Simulation summary

formula; space group; system; theory; remark; result
LuPdCuSn; F-43m; on the lattice of ScPdCuSn; r²SCAN; -; "mean density of states in a window of roughly ±0.2 eV centred on EF 0.293 states/eV per atom; mean carrier speed at the Fermi energy 6.745 10⁵ m/s"
Ir2CoAl3; P-3m1; -; rSCAN; -; mean density of states in a window of roughly ±0.2 eV centred on EF 0.435 states/eV per atom
NbRuAl; Cmcm; -; r2SCAN+SOC; -; mean density of states in a window of roughly ±0.2 eV centred on EF 0.427 states/eV per atom
Ti₃MoRh₂; P4/mmm; keeping the Ti₃MoCu₂ lattice; PBEsol; -; "mean density of states in a window of roughly ±0.2 eV centred on EF 0.698 states/eV per atom; directionally averaged bare plasma frequency 4.343 eV; Drude plasma frequency for light polarized in the basal plane 4.620 eV; c-axis unscreened plasma energy 3.728 eV; (ρλ)_avg over directions 11.11 10⁻¹⁶ Ω m²; basal-plane resistivity scaling figure of merit (ρ0λ) 9.409 10⁻¹⁶ Ω m²"
Sc₂ZnGa; Fm3̄m; -; WC; -; "mean density of states in a window of roughly ±0.2 eV centred on EF 0.691 states/eV per atom; mean carrier speed at the Fermi energy 3.025 10⁵ m/s"
Ca₆PtAg; Amm2; -; LDA; -; mean density of states in a window of roughly ±0.2 eV centred on EF 0.786 states/eV per atom
Mn₂P; I4/mcm; -; PBEsol; -; mean density of states in a window of roughly ±0.2 eV centred on EF 1.193 states/eV per atom
BeCu₄S₄Te; R3m; -; HSE06; -; mean density of states in a window of roughly ±0.2 eV centred on EF 0.441 states/eV per atom
TiWGe4; F222; -; r²SCAN; -; "mean density of states in a window of roughly ±0.2 eV centred on EF 0.347 states/eV per atom; directionally averaged bare plasma frequency 2.994 eV; (ρλ)_avg over directions 24.27 10⁻¹⁶ Ω m²"
TiWPtAl₃; Amm2; -1% uniaxial deformation along [010]; HLE17; -; mean density of states in a window of roughly ±0.2 eV centred on EF 0.377 states/eV per atom
SnGe₅Si₂; Cmm2; -; PBEsol; -; mean density of states in a window of roughly ±0.2 eV centred on EF 0.030 states/eV per atom
Sc₂MnAuC; P4/mmm; at p = 4 GPa; PBEsol; not the ground state; mean density of states in a window of roughly ±0.2 eV centred on EF 0.688 states/eV per atom
Zr₃Se₂Te₄; P3̄m1; -; r2SCAN+D3(BJ); -; "mean density of states in a window of roughly ±0.2 eV centred on EF 0.242 states/eV per atom; Hill shear modulus 20.51 GPa; modulus of elasticity (Hill average) 49.67 GPa; elastic tensor component C11 82.33 GPa; elastic tensor component C12 15.96 GPa; elastic tensor component C13 10.45 GPa"
Ca2Mg3Al; R-3m; -; PBEsol; -; "mean density of states in a window of roughly ±0.2 eV centred on EF 0.644 states/eV per atom; directionally averaged bare plasma frequency 4.785 eV; Drude plasma frequency for light polarized in the basal plane 4.419 eV; c-axis unscreened plasma energy 5.444 eV; (ρλ)_avg over directions 13.48 10⁻¹⁶ Ω m²; basal-plane resistivity scaling figure of merit (ρ0λ) 15.00 10⁻¹⁶ Ω m²"
SrYPtGa; Amm2; -; PBEsol; -; "mean density of states in a window of roughly ±0.2 eV centred on EF 0.705 states/eV per atom; mean carrier speed at the Fermi energy 3.241 10⁵ m/s; Hill shear modulus 21.51 GPa; modulus of elasticity (Hill average) 56.94 GPa; directionally averaged bare plasma frequency 3.044 eV; (ρλ)_avg over directions 21.33 10⁻¹⁶ Ω m²"
BaMgCu₂P₂; P3̄m1; -; PBEsol; -; "mean density of states in a window of roughly ±0.2 eV centred on EF 0.108 states/eV per atom; Hill shear modulus 44.54 GPa; modulus of elasticity (Hill average) 112.7 GPa; elastic tensor component C11 177.5 GPa; elastic tensor component C12 47.88 GPa; elastic tensor component C13 50.93 GPa"
Zr3Zn; I4/mmm; -; vdW-DF3-opt2; -; "mean density of states in a window of roughly ±0.2 eV centred on EF 0.713 states/eV per atom; mean carrier speed at the Fermi energy 3.285 10⁵ m/s"
IrPdCuAl; F-43m; -; r²SCAN; -; "mean density of states in a window of roughly ±0.2 eV centred on EF 0.356 states/eV per atom; mean carrier speed at the Fermi energy 5.744 10⁵ m/s"
T′-La₂CuO₄; I4/mmm; +2% equibiaxial strain in (110); r2SCAN+D4; -; "mean density of states in a window of roughly ±0.2 eV centred on EF 0.108 states/eV per atom; energy relative to the unstrained structure 10.15 meV per atom; ⟨σ∥⟩ (tension positive) 5.549 GPa"
TaCo₃Zn₂; P4/mmm; -; optB88-vdW; -; "mean density of states in a window of roughly ±0.2 eV centred on EF 0.576 states/eV per atom; maximum atom-resolved spin moment 0.117 μB"
Ti2PtPdIn2; P-6m2; -; rSCAN; -; mean density of states in a window of roughly ±0.2 eV centred on EF 0.688 states/eV per atom
Hf₃MoCN₃; Pm3̄m; -; PBEsol+SOC; -; "mean density of states in a window of roughly ±0.2 eV centred on EF 0.460 states/eV per atom; maximum atom-resolved spin moment 0.682 μB; maximum absolute site-resolved orbital moment m_orb 0.032 μB"
TiAlCu2; P4/nmm; -; LDA; -; mean density of states in a window of roughly ±0.2 eV centred on EF 0.618 states/eV per atom
SrAlPd₂Ga; I4̄m2; keeping the SrMgPd₂Ga lattice; r2SCAN+rVV10; -; mean density of states in a window of roughly ±0.2 eV centred on EF 0.463 states/eV per atom